formula & space group & case & functional & remark & result \\
\hline
pyrite-type ruthenium(IV) sulfide & - & - & r2SCAN+D3(BJ) & - & G_Hill 135.6 GPa; VRH Young's modulus 328.6 GPa; second-order elastic constant C11 445.8 GPa; second-order elastic constant C12 61.85 GPa; second-order elastic constant C44 107.1 GPa \\
Na2SiAsP & Ima2 & - & PET-OMAD-S (machine-learned potential) & - & bulk modulus 30 GPa \\
Ti6O & P-31m & +2% uniaxial strain along [0001], other dimensions held & r2SCAN & - & electronic DOS in a window of about ±0.2 eV centered on the Fermi energy 0.733 states/eV per atom; elastic strain energy 5.418 meV/atom; tension-positive uniaxial stress 5.383 GPa \\
Zr5Cu3 & P4/mmm & - & EAM (force field) & without LO-TO splitting & highest-frequency Γ mode without LO–TO splitting 188 1/cm \\
Ti6Fe5Al & Immm & - & r2SCAN & - & maximum first-shell Fe–neighbour separation r_max 2.992 Å \\
NaCaIrH6 & P4/nmm & - & PBEsol & - & calculated band gap 3.30 eV \\
TaW6Nb & P4/mmm & - & HSE06 & - & calculated band gap 0.00 eV \\
ZrTiCo2 & Fm-3m & - & N12 & - & electronic DOS in a window of about ±0.2 eV centered on the Fermi energy 1.262 states/eV per atom; average band velocity magnitude at E_F 2.883 10⁵ m/s; spin polarization near the Fermi level -3.07 %; G_Hill 31.97 GPa; VRH Young's modulus 89.51 GPa; second-order elastic constant C11 194.7 GPa \\